DFT results

Calculations on the Ti₄Ga₅Sn(110) surface [P4/m, no. 83] (film 13.4 angstroms in thickness) with DFT-PBEsol yield a surface energy of 2.06 J/m2.

With r²SCAN+SOC, we obtain for the Ti₂CAs(112̄0) surface [R3̄m, no. 166] (film 6.3 angstroms in thickness) (remark: doubtful: it includes the strain energy of another functional's geometry) a surface energy of 1.93 J/m2.

With DFT-PBEsol, we obtain for the CdGa₂GeO₆(001) surface [C2/c, no. 15] (film 10.5 angstroms in thickness) a surface energy of 0.98 J/m2.

With PET-MAD-S 1.6 (machine-learned potential), we obtain for the Ca₄YSe₅(100) surface [I4/mmm, no. 139] (film 8.2 angstroms in thickness) a surface energy of 0.88 J/m2.

Calculations on the (010) surface of Ta3Mo [P21/m] (6.9 Å film) with DFT-HSE06 (remark: doubtful: it includes the strain energy of another functional's geometry) yield a surface energy of 2.84 J/m2.

With SevenNet-l3i5 (machine-learned potential), we obtain for the ScNb₂Si₂(100) surface [P4/mbm, no. 127] (film 10.3 angstroms in thickness) a surface energy of 1.98 J/m2.

Calculations on the CoPdP(100) surface [P4/nmm, no. 129] (film 3.6 angstroms in thickness) with optB88-vdW (remark: doubtful: it includes the strain energy of another functional's geometry) yield a surface energy of 1.87 J/m2.

Calculations on the Pb₄SnSSe₄(110) surface [I4/m, no. 87] (film 13.5 angstroms in thickness) with PET-MAD-S 1.6 (machine-learned potential) yield a surface energy of 0.27 J/m2.

Calculations on the (110) surface of Ti3Rh2Pd [P4/mmm] (8.2 Å film) with DFT-PBEsol yield a surface energy of 2.07 J/m2.

With DFT-HSE06, we obtain for the (10-10) surface of MgCu2In [P63/mmc] (11.3 Å film) (remark: doubtful: it includes the strain energy of another functional's geometry) a surface energy of 1.32 J/m2.

Calculations on the (11-20) surface of RuNi2Cu2 [R-3m] (8.9 Å film) with PET-OMat-S (machine-learned potential) yield a surface energy of 2.14 J/m2.

Calculations on the Cs₂RbGaF₆(110) surface [Fm3̄m, no. 225] (film 9.7 angstroms in thickness) with rev-vdW-DF2 (remark: doubtful: it includes the strain energy of another functional's geometry) yield a surface energy of 0.46 J/m2.

Calculations on the YGa₃Al₂(101̄0) surface [P3̄m1, no. 164] (film 11.7 angstroms in thickness) with MACE-MPA-0 (machine-learned potential) yield a surface energy of 0.86 J/m2.

Calculations on the TaFeGe(101̄0) surface [P6̄2m, no. 189] (film 21.4 angstroms in thickness) with DFT-r2SCAN (remark: doubtful) yield a surface energy of 1.46 J/m2.

With DFT-r2SCAN, we obtain for the ordered In₀.₅Al₀.₅P(110) surface [I4̄2d, no. 122] (film 4.0 angstroms in thickness) a surface energy of 0.72 J/m2.

With DFT-r2SCAN, we obtain for the (10-10) surface of Cs3ClBr2 [P-3m1] (8.7 Å film) a surface energy of 0.27 J/m2.